DFT results

PBEsol predicts that FeHfSb₂ (P3̄m1, no. 164) has a mean atomic volume of 20 Å^3/atom.